{"formula": "SrOsSi", "sg": "P4/nmm", "xc": "r2SCAN meta-GGA", "heat of formation [eV atom⁻¹]": -0.5}
{"formula": "KAuO2 (potassium aurate)", "sg": "P4/mbm", "xc": "r2SCAN meta-GGA", "heat of formation [eV atom⁻¹]": -0.9}
{"formula": "TlHgCa3", "sg": "I4/mcm", "xc": "r2SCAN meta-GGA", "heat of formation [eV atom⁻¹]": -0.5}
{"formula": "Mn2MgCa2As2O2", "sg": "I-4m2", "xc": "r2SCAN meta-GGA", "heat of formation [eV atom⁻¹]": -1.6}
{"formula": "Ti5Sn2Si", "sg": "I4/mcm", "xc": "DFT (PBE)", "heat of formation [eV atom⁻¹]": -0.5}
{"formula": "ThTl6I10", "sg": "C2/m", "xc": "r2SCAN+rVV10", "heat of formation [eV atom⁻¹]": -0.9}
{"formula": "MnNiTeO6", "sg": "P4_2nm", "xc": "HSE06 hybrid DFT", "heat of formation [eV atom⁻¹]": -1.3}
{"formula": "KAgO", "sg": "I4/mmm", "xc": "DFT (PBE)", "heat of formation [eV atom⁻¹]": -0.8}
{"formula": "Mn4NaAs3", "sg": "P4/mmm", "xc": "r2SCAN meta-GGA", "heat of formation [eV atom⁻¹]": -0.5}
{"formula": "(CNCl)(CCl4)", "sg": "Cc", "xc": "r2SCAN+D4", "heat of formation [eV atom⁻¹]": 0.0}
{"formula": "Al3BC3", "sg": "P6_3/mmc", "xc": "DFT (PBE)", "heat of formation [eV atom⁻¹]": -0.1}
{"formula": "InMg", "sg": "Pmma", "case": "no spin", "xc": "r2SCAN meta-GGA", "heat of formation [eV atom⁻¹]": -0.1}
{"formula": "Ir3Ca2Na3O12", "sg": "P-62m", "xc": "DFT (PBE)", "heat of formation [eV atom⁻¹]": -1.4}
{"formula": "Lu3CsO5", "sg": "Pmmm", "xc": "r2SCAN meta-GGA", "heat of formation [eV atom⁻¹]": -3.4}
{"formula": "Al2LiBrCl6", "sg": "Cc", "xc": "r2SCAN+rVV10", "heat of formation [eV atom⁻¹]": -1.8}
{"formula": "AuPt4ScGe", "sg": "P4/mmm", "case": "no spin", "xc": "r2SCAN meta-GGA", "heat of formation [eV atom⁻¹]": -0.8}
{"formula": "ordered W0.5Mo0.5Si2", "sg": "P4/mmm", "xc": "r2SCAN meta-GGA", "heat of formation [eV atom⁻¹]": -0.4}
{"formula": "In4Pt4Ca3", "sg": "I-43m", "xc": "r2SCAN meta-GGA", "heat of formation [eV atom⁻¹]": -0.7}
{"formula": "Ta2Zn3LuLa3O14", "sg": "P321", "xc": "HSE06 hybrid DFT", "heat of formation [eV atom⁻¹]": -2.8}
{"formula": "S2O2Cl6", "sg": "P2/c", "xc": "r2SCAN+D3", "heat of formation [eV atom⁻¹]": -0.6}
{"formula": "Sc4Rh7Si6", "sg": "Im-3m", "xc": "r2SCAN meta-GGA", "heat of formation [eV atom⁻¹]": -1.1}
{"formula": "RhAgSe2", "sg": "R3m", "xc": "r2SCAN+rVV10", "heat of formation [eV atom⁻¹]": -0.3}
{"formula": "Fe2BiLiO6", "sg": "Fdd2", "xc": "r2SCAN+U", "heat of formation [eV atom⁻¹]": -1.4}
{"formula": "Ba2SrSb2", "sg": "P3m1", "xc": "r2SCAN meta-GGA", "heat of formation [eV atom⁻¹]": -1.3}
{"formula": "KGdTe2", "sg": "R-3m", "xc": "r2SCAN meta-GGA", "heat of formation [eV atom⁻¹]": -1.6}
{"formula": "AlBN2", "sg": "Pna2_1", "xc": "HSE06 hybrid DFT", "heat of formation [eV atom⁻¹]": -1.2}
{"formula": "CaFeO5As", "sg": "C2/c", "xc": "HSE06 hybrid DFT", "heat of formation [eV atom⁻¹]": -2.0}
{"formula": "B1 sodium chloride", "xc": "DFT (PBE)", "heat of formation [eV atom⁻¹]": -1.8, "measured": "formation enthalpy -411 kJ/mol (298 K, bomb calorimetry)"}
{"formula": "Ti2BeO3", "sg": "Amm2", "case": "no spin", "xc": "r2SCAN+U", "heat of formation [eV atom⁻¹]": -2.4}
{"formula": "MgYAsSe", "sg": "R3m", "xc": "HSE06 hybrid DFT", "heat of formation [eV atom⁻¹]": -1.5}
{"formula": "AlNaGe", "sg": "P4/nmm", "xc": "r2SCAN meta-GGA", "heat of formation [eV atom⁻¹]": -0.3}
{"formula": "NH4HPBr3", "sg": "P-1", "xc": "r2SCAN+D4", "heat of formation [eV atom⁻¹]": -0.5}